First-principles data

[DFT (r2SCAN)] CrRh2Pd [P4/mmm]: states at the Fermi level per eV per atom of its element (Cr 3d) = 0.59, states at the Fermi level per eV per atom of its element (Rh 4d) = 1.01, states at the Fermi level per eV per atom of its element (Pd 4d) = 0.70
[DFT (r2SCAN)] Ba2Zn4InGa3 [P-4m2]: states at the Fermi level per eV per atom of its element (Ba 5d) = 0.63, states at the Fermi level per eV per atom of its element (Zn 3d) = 0.014, states at the Fermi level per eV per atom of its element (In 5s) = 0.061, states at the Fermi level per eV per atom of its element (In 5p) = 0.46, states at the Fermi level per eV per atom of its element (Ga 4s) = 0.042, states at the Fermi level per eV per atom of its element (Ga 4p) = 0.62
[r2SCAN+rVV10] Ba2Pd3ZnSb4 [P-4m2]: states at the Fermi level per eV per atom of its element (Ba 5d) = 0.27, states at the Fermi level per eV per atom of its element (Pd 4d) = 0.28, states at the Fermi level per eV per atom of its element (Zn 3d) = 0.009, states at the Fermi level per eV per atom of its element (Sb 5s) = 0.030, states at the Fermi level per eV per atom of its element (Sb 5p) = 0.42
[DFT (r2SCAN)] La2Pd4InGa3 [P-4m2]: states at the Fermi level per eV per atom of its element (La 5d) = 0.93, states at the Fermi level per eV per atom of its element (La 4f) = 0.10, states at the Fermi level per eV per atom of its element (Pd 4d) = 0.24, states at the Fermi level per eV per atom of its element (In 5s) = 0.042, states at the Fermi level per eV per atom of its element (In 5p) = 0.61, states at the Fermi level per eV per atom of its element (Ga 4s) = 0.061
[DFT (r2SCAN)] LaRh2GaSi [I4mm]: states at the Fermi level per eV per atom of its element (La 5d) = 0.89, states at the Fermi level per eV per atom of its element (La 4f) = 0.078, states at the Fermi level per eV per atom of its element (Rh 4d) = 0.32, states at the Fermi level per eV per atom of its element (Ga 4s) = 0.034, states at the Fermi level per eV per atom of its element (Ga 4p) = 0.36, states at the Fermi level per eV per atom of its element (Si 3p) = 0.29
[DFT (r2SCAN)] Mg2WIr5B2 [P4/mbm]: states at the Fermi level per eV per atom of its element (W 5d) = 0.55, states at the Fermi level per eV per atom of its element (Ir 5d) = 0.16, states at the Fermi level per eV per atom of its element (B 2p) = 0.054
[DFT (r2SCAN)] Ti2MoPt [Fm-3m]: states at the Fermi level per eV per atom of its element (Ti 3d) = 0.36, states at the Fermi level per eV per atom of its element (Mo 4d) = 0.22, states at the Fermi level per eV per atom of its element (Pt 5d) = 0.20
[DFT (r2SCAN)] MgIrIn [Fddd]: states at the Fermi level per eV per atom of its element (Ir 5d) = 0.49, states at the Fermi level per eV per atom of its element (In 5s) = 0.038, states at the Fermi level per eV per atom of its element (In 5p) = 0.35
[r2SCAN+U+rVV10] Tl2Cu3(AsF6)F6 [R-3m]: states at the Fermi level per eV per atom of its element (Tl 6s) = 0.009, states at the Fermi level per eV per atom of its element (Tl 6p) = 0.050, states at the Fermi level per eV per atom of its element (Cu 3d) = 1.79, states at the Fermi level per eV per atom of its element (As 4s) = 0.006, states at the Fermi level per eV per atom of its element (As 4p) = 0.002, states at the Fermi level per eV per atom of its element (F 2p) = 0.077
[DFT (r2SCAN)] ScFePt2 [P4/mmm]: states at the Fermi level per eV per atom of its element (Sc 3d) = 0.25, states at the Fermi level per eV per atom of its element (Fe 3d) = 0.48, states at the Fermi level per eV per atom of its element (Pt 5d) = 0.18
[DFT (r2SCAN)] Y3PdZn3Si2 [P-62m]: states at the Fermi level per eV per atom of its element (Y 4d) = 0.74, states at the Fermi level per eV per atom of its element (Pd 4d) = 0.13, states at the Fermi level per eV per atom of its element (Zn 3d) = 0.011, states at the Fermi level per eV per atom of its element (Si 3p) = 0.18
[DFT (r2SCAN)] MgIr4Zn2Sn [P4/mmm]: states at the Fermi level per eV per atom of its element (Ir 5d) = 0.31, states at the Fermi level per eV per atom of its element (Zn 3d) = 0.014, states at the Fermi level per eV per atom of its element (Sn 5s) = 0.020, states at the Fermi level per eV per atom of its element (Sn 5p) = 0.14
[DFT (r2SCAN)] LaGaSi [P3m1]: states at the Fermi level per eV per atom of its element (La 5d) = 0.26, states at the Fermi level per eV per atom of its element (La 4f) = 0.10, states at the Fermi level per eV per atom of its element (Ga 4s) = 0.040, states at the Fermi level per eV per atom of its element (Ga 4p) = 0.13, states at the Fermi level per eV per atom of its element (Si 3p) = 0.11
[DFT (r2SCAN)] AgAl5 [P-3m1]: states at the Fermi level per eV per atom of its element (Ag 4d) = 0.054, states at the Fermi level per eV per atom of its element (Al 3p) = 0.27
[DFT (r2SCAN)] PdCu5Zn2 [Pbam]: states at the Fermi level per eV per atom of its element (Pd 4d) = 0.21, states at the Fermi level per eV per atom of its element (Cu 3d) = 0.11, states at the Fermi level per eV per atom of its element (Zn 3d) = 0.006
[DFT (r2SCAN)] CaFe2Ga2C [P4/mmm]: states at the Fermi level per eV per atom of its element (Ca 3d) = 0.25, states at the Fermi level per eV per atom of its element (Fe 3d) = 0.40, states at the Fermi level per eV per atom of its element (Ga 4s) = 0.036, states at the Fermi level per eV per atom of its element (Ga 4p) = 0.19, states at the Fermi level per eV per atom of its element (C 2p) = 0.13